Within r2SCAN, the neutral point defect V_Y in yttrium oxide fluoride (YOF) (P21/c) (Y-rich growth conditions) is found to have a unrelaxed formation energy of 16.40 eV and a change of net moment of 1 μB.